First-principles data

* gas-phase dissociation PtHMe(cod)⁺ → PtH(cod)⁺ + CH3, cod: 1,5-cyclooctadiene: ωB97M-V//ωB97X-D3(BJ) (remark: not checked against measurements) fragmentation energy at 0 K 1.40 eV
* wurtzite gallium nitride, F atom occupying a N lattice site complexed with a F atom occupying a N lattice site, charge +1, spin 1/2, about C1 symmetry, nucleus: F with 2 Ga at 1.88 to 2.11 Å, part of the defect, 2.91 Å from the atom with the most spin: r2SCAN on HSE06 geometries (remark: this charge is never the stable one; in a test radical the isotropic part was over 25% off the all-electron value) a_iso(¹⁹F) 81.1 MHz, ¹⁹F dipolar hyperfine coupling T (A∥ = A_iso + 2T) 30.6 MHz
* cubic gallium phosphide, Sb atom occupying a Ga lattice site, charge -1, spin 1/2, about C3v symmetry, nucleus: Ga with 4 P at 2.36 Å, 8.34 Å from the atom with the most spin, mean of 3 alike: PBEsol on HSE06 geometries spin-up minus spin-down electron count in the atom's Voronoi cell 0.007 electrons
* sapphire (alumina), interstitial Cu complexed with a C atom occupying an O lattice site, charge 0, C1 symmetry, local vibrational mode: the highest of 2: r²SCAN (remark: its lab check passed, but had no case like this) ¹²C→¹³C isotope shift of the harmonic frequency for the defect's C atom -28.9 1/cm
* clean Ru(0001) surface, C atom (bonded to 3 H and Si; one of 2 alike) of intact adsorbed SiMe2Cl2, coverage 0.99 per nm²: RPBE ΔSCF on r2SCAN+rVV10 geometries (remark: not checked against measurements; at best metastable, as a reacted form is lower; the hole is probably overscreened in this small cell) core-level C 1s binding-energy shift (relative to C bonded to 3 H and Si in gaseous SiMe2Cl2, after adding the adsorbate-free surface's work function) -0.87 eV
* bare anatase TiO2(101), Si atom (bonded to 4 F, and to O of the surface) of intact adsorbed SiF4, coverage 0.86 per nm²: r2SCAN ΔSCF on r2SCAN+rVV10 geometries (remark: its lab check passed, but had no case like this; at best metastable, as a reacted form is lower) Si 2p3/2 binding energy (referenced to the vacuum level of the adsorbate-free surface, calibrated to one measured line) 109.20 eV
* bixbyite indium oxide (Ia-3), Na atom occupying an In lattice site, on the In site with 6 O neighbours at a mean 2.18 Å, net spin 1 μB at charge -1 and 0 μB at charge -2: HSE (remark: one charge is never the lowest (negative U); from an extrapolated curve; such barriers missed their lab check, and real ones can be far lower) Marcus electron-capture barrier, q = -1 0.05 eV
* gas-phase oxidative addition IrCp(CO) + GeH4 → IrH(GeH3)Cp(CO): PW6B95-D3(BJ)//ωB97X-D3(BJ) (remark: the same calculation in ωB97M-V missed its lab check on activation energies; strong spin-orbit coupling is left out) ΔH‡(298 K) relative to separated reactants on the triplet surface 6.9 kJ/mol
* B4 zinc oxide, Mg atom occupying a Zn lattice site complexed with an Al atom occupying a Zn lattice site, charge +1, Cs symmetry, local vibrational mode: the 8th highest of 9, in a phonon gap: r²SCAN proportion of the vibrational mode's kinetic energy localised on the aluminum of the defect 0.22, highest single-atom kinetic energy fraction of the mode among 4 O neighbors at 1.79 Å from the defect Al atom 0.09, fraction of the mode's kinetic energy on an O atom 1.79 Å from the defect's Al (2nd largest fraction among 4 such atoms) 0.09, proportion of the vibrational mode's kinetic energy localised on the magnesium of the defect 0.06, KE(O)/KE(mode) for O at 1.79 Å from defect Al (3rd highest ratio of 4 such atoms) 0.06, proportion of the mode's vibrational kinetic energy localized on one O neighbor 1.79 Å from the Al of the defect (4th highest of 4 such neighbors) 0.06
* hexagonal lanthanum oxide (P-3m1), Cu atom occupying a La lattice site, net spin 0 μB at charge 0 and 1 μB at charge -1: r²SCAN (remark: it has rearranged away from the named sites; such values missed their lab check) luminescence band width at 0 K for capture of an electron by the defect with charge 0 0.52 eV
* HfSiO4 (hafnium silicate) (I41/amd), interstitial S (S(i)) diffusion, path: the lowest for long-range travel along one line, charge +2: GGA-PBEsol (remark: not checked against measurements) lowest eigenvalue of the saddle-point elastic dipole tensor relative to the orientation-averaged ground state (positive for lattice expansion) -9.0 eV, intermediate principal value of the saddle-point elastic dipole tensor relative to the orientation-averaged ground state (positive = expansive) 5.8 eV, ΔP_max, largest principal elastic dipole of the transition state after subtracting the orientation-averaged ground-state dipole (positive for dilatation of the crystal) 9.6 eV
* MoC (molybdenum monocarbide) (P-6m2), Ag solute, rich limits set by the pure elements or spontaneous vacancies, ignoring other compounds: r²SCAN (remark: this method missed its lab check) equilibrium activation energy Q for diffusion via Mo vacancies in the Mo-rich limit, measured from its lowest-energy site 8.43 eV, C-rich equilibrium activation enthalpy of diffusion via V_Mo, with its most stable site as the zero of energy 8.00 eV
* surface reaction RhCl3* → RhCl2* + Cl* on RhAl (110), Al/Rh-terminated, carrying 5.9 Cl per nm² beforehand, 1.01 nm² cell: harmonic transition-state theory on rev-vdW-DF2 (remark: this method missed its lab check on clean surfaces' barriers; an adsorbed state may be short-lived; the saddle has no imaginary mode on a rigid slab; may be too fast, as any rise to the separated fragments isn't counted) log10 of the rate constant of the forward reaction in s⁻¹ at 200 °C 12.0, log10 of the rate constant of the forward reaction in s⁻¹ at 300 °C 12.1, log10 of the rate constant of the forward reaction in s⁻¹ at 400 °C 12.2
* N-vacancy–2H complex near the interface of a SiO2 overlayer on the polar Al0.25Ga0.75N faces, 1.3 Å into the Al0.25Ga0.75N from interface 1, the metal face, (0001), of Al0.25Ga0.75N against SiO2: HSE (remark: one site in one model; shallow levels aren't counted; the passivant doesn't stay bonded at the defect; the defect moves or rebonds away from this site; includes a wider rearrangement of the stack; its depth differs with its charge) thermodynamically stable charge state for EF at the Al0.25Ga0.75N valence band maximum 3 e, charge state with the lowest formation energy for EF at the CBM of Al0.25Ga0.75N -1 e
* wurtzite CdSe (P63mc), Be on Cd's site, with the pure elements as reservoirs: r2SCAN+rVV10 with HSE06 band edges (remark: not checked against measurements) formation energy (EF = Eg/2) -0.01 eV, favored charge state for the Fermi level at the gap center 0.00 e
* YAl3N4 (Cm), Pt atom occupying an Y lattice site, an ordered alloy: DD-RSH-CAM shortest Pt–N separation, defect charge 0 1.99 angstrom, off-centre displacement of the Pt atom at charge 0 0.41 angstrom, shortest Pt–N separation, defect charge -1 1.97 angstrom, off-centre displacement of the Pt atom at charge -1 0.61 angstrom, shortest Pt–N separation, defect charge -2 2.03 angstrom, off-centre displacement of the Pt atom at charge -2 0.62 angstrom
* RuAl (ruthenium aluminide) (Pm-3m), Ge diffusing by the vacancy mechanism, starting from Ge on Ru's site and a vacancy of Ru, whose lowest pair has Ge moved to Al's site: r²SCAN Q_Bader(Ge), lowest-energy state 0.08 e, magnetic moment of the germanium atom in the minimum-energy configuration 0 μB, relaxation volume Ω_rel of the lowest-energy state 2.7 Å^3, shortest Ge-Ru distance in the lowest-energy state 2.46 angstrom, shortest Ge-Al distance in the lowest-energy state 2.83 angstrom
* reaction Al(N(CH3)2)3* → Al(N(CH3)2)2* + N(CH3)2* on Al/Sc-terminated Al3Sc(111) precovered with 6.9 Cl per nm², 2.03 nm² cell: optB88-vdW//rev-vdW-DF2 (remark: the same calculation in rev-vdW-DF2 missed its lab check on clean surfaces' barriers; the layer rearranges into a higher form than its reference, and a lower one may exist) forward activation barrier from the adsorbed reactant 0.58 eV
* aqueous In-O scission with the HF/H3O⁺ pair as the etchant (In(OH)F(H2O)-OIn(OH)2(H2O) cluster for In2O3), 3 further explicit waters, etchant at 1 mol/L, its parts already together, a path on which the metal first binds the new group: r2SCAN-D4/SMD//B3LYP-D4 (remark: this method missed its lab check; includes the metal's uptake of water; the metal may hold too few waters; forms with a further bridge, which can be much lower, were left out) Gibbs free energy of the reactant complex relative to the separated reactants at 25 °C -142.3 kJ/mol, relative Gibbs energy of TS1 (In-F formation, 25 °C, separated reactants taken as zero) -114.0 kJ/mol, Gibbs free energy change from the separated reactants to the bond-intact intermediate bearing a new non-water ligand on the metal center at 25 °C -154.0 kJ/mol, product-complex free energy at 25 °C, referenced to the free reactants -120.1 kJ/mol
* Ga2O3 in the amorphous phase, O atom (bonded to 3 Ga at 1.84 to 2.03 Å), defect-free, quenched sample 5: r²SCAN (remark: such values missed their lab check; a learned potential made the glass) electric quadrupole coupling constant C_Q of the O-17 nucleus 5.69 MHz, asymmetry parameter of the nuclear quadrupole interaction 0.30
* GaAl3P4 (P-43m), Ca atom occupying an Al lattice site, an ordered alloy, in the growth that favours it most, with chemical potentials relative to the elements of -2.4 eV for Ca and -1.25 eV for Al: r2SCAN with HSE06 band edges + a polaron self-interaction correction (remark: not converged with the cell's size; not checked against measurements) energy of formation for net charge 0 with the electron chemical potential at the VBM 2.89 eV
* an O vacancy near the interface of SiO2 on Si0.75Ge0.25(110) strained to Si, 0.3 Å into the amorphous SiO2 from interface 1, at a site bonded to 2 Si: HISS (remark: one site in one model; includes a wider rearrangement of the stack; the same calculation in HSE06 missed its lab check) effective Hubbard correlation energy U of the defect at charge -1 -1.54 eV
* bare zinc-blende ZnS(110), Cl atom (bonded to 3 Zn of the surface) of reacted SiCl4 (split into Cl3Si (on S and Zn) and Cl (on Zn)), coverage 0.82 per nm²: PBEsol ΔSCF on r2SCAN+rVV10 geometries (remark: not checked against measurements; other products may be lower) Cl 2p3/2 binding energy shift relative to Cl bonded to Si in gas-phase SiCl4 -2.05 eV
* SiH2Cl2* → SiHCl2* + H* over Si-terminated NbSi2(10-12) in the presence of 3.9 N(CH3)2 per nm², 1.53 nm² cell: RPBE//rev-vdW-DF2 (remark: not checked against measurements; an adsorbed state may be short-lived; it may split as it lands; the surface itself rearranges; the layer rearranges into a higher form than its reference, and a lower one may exist) reaction energy at infinite separation of the adsorbed species 0.93 eV
* Ge(100)-(2×1), with one OH and one H on each dimer, and every OH on the same side of the row, etch step (*Ge)2(*GeH)Ge(OH) + HCl(g) → (*Ge)(*GeH)GeCl(OH) + *GeH (HCl breaking the Ge-Ge back bond), at the Ge that starts bonded to O at 1.80, Ge at 2.44, Ge at 2.45 and Ge at 2.52 Å, whose 2.45 Å bond breaks, 1.28 nm² cell: rev-vdW-DF2//r2SCAN+rVV10 (remark: r2SCAN+rVV10 missed its lab check on barriers; a higher saddle may lie on the way; a lower path may exist; a proton is already shared or passed in the adsorbed state; the saddle covers only a later part of the step) E_act (adsorbed reactants → TS) 2.10 eV
* amorphous Ga-Zn oxide (Ga:Zn = 5:1), O atom (bonded to 3 Ga; 2.70 Å from the defect) at interstitial H (charge -1; as a hydroxyl; nearest metals Ga at 2.3 Å, Ga at 2.4 Å, Ga at 2.6 Å, Zn at 2.7 Å and Ga at 3.1 Å): HSE06 on r2SCAN geometries (remark: such values missed their lab check; a learned potential made the glass; metals trap two of the electrons) electric quadrupole coupling constant C_Q of the O-17 nucleus 6.59 MHz
* a-InGaO (In:Ga = 1:5), O atom (bonded to 3 Ga; 2.61 Å from the defect) at interstitial H (charge -1; as H on metal; nearest metals Ga at 1.7 Å, Ga at 1.8 Å, Ga at 2.7 Å, Ga at 3.2 Å and Ga at 3.2 Å): LAK on r2SCAN geometries (remark: such values missed their lab check; a learned potential made the glass; usually not the lowest form at this charge) electric quadrupole coupling constant C_Q of the O-17 nucleus 5.53 MHz
* reaction tmm* → CH2C(CH)CH2* + H* on Al-terminated NiAl(100), tmm: trimethylenemethane: rev-vdW-DF2 length of the breaking C-H bond in the transition state 1.86 angstrom, imaginary frequency of the transition state (magnitude, rigid slab) 932 1/cm, net Bader charge on the adsorbate in the activated complex -2.18 e, zero-point vibrational energy correction to the forward reaction barrier -0.18 eV
* β-Si3N4(0001) with surface group densities of 6.0 nm⁻² for NH2 and 6.0 nm⁻² for NH, etch step (*N)SiF3 + HCl(g) + NH3(g) → *NH + NH3(g) + SiClF3(g) (HCl breaking the last Si-N back bond, with NH3 as the proton's relay; once the site has reacted with 2 HF), 1.50 nm² cell: transition-state theory on RPBE//r2SCAN+rVV10 (remark: r2SCAN+rVV10 missed its lab check on barriers; a higher saddle may lie on the way; a proton is already shared or passed in the adsorbed state) base-10 logarithm of the first-order rate constant in s⁻¹ for reaction of the adsorbed reactant at 25 °C -10.3, base-10 logarithm of the first-order rate constant in s⁻¹ for reaction of the adsorbed reactant at 250 °C -0.6, base-10 logarithm of the first-order rate constant in s⁻¹ for reaction of the adsorbed reactant at 600 °C 4.6
* clean Cu(111) surface, C atom (bonded to 2 H and 2 C; one of 2 alike) of intact adsorbed BuOH, coverage 1.14 per nm²: r2SCAN ΔSCF on r2SCAN+rVV10 geometries (remark: not checked against measurements) initial-state part of the C 1s shift (relative to C bonded to 2 H and 2 C in gaseous BuOH, a mean over 2 such atoms, after adding the adsorbate-free surface's work function) 1.10 eV
* reconstructed variant of F-bearing amorphous SiO2, one impact of a neutral 15 eV Ar atom, incident along the normal, aimed at a point 0.1 Å from the highest atom, which is F, on a line that passes 0.10 Å from F 0.8 Å above the top and 1.02 Å from Si 0.4 Å below the top, slab at 0 K, depths below the host's highest atom, negative above it: r2SCAN molecular dynamics (remark: the total energy wasn't well conserved; one trajectory, not a mean; a learned potential made the glass) substrate kinetic energy Ek at 1.3 fs 0.00 eV, substrate kinetic energy Ek at 8.9 fs 0.00 eV, substrate kinetic energy Ek at 16.7 fs 0.12 eV, substrate kinetic energy Ek at 24 fs 2.72 eV, substrate kinetic energy Ek at 28.1 fs 6.17 eV, substrate kinetic energy Ek at 69.5 fs 6.26 eV
* HfO2 (Pca21), polar orthorhombic structure, axes b < c < a, in tension along [010], other stresses relaxed: RPBE (remark: not checked against measurements) critical engineering strain εc at peak tensile stress 12.5 %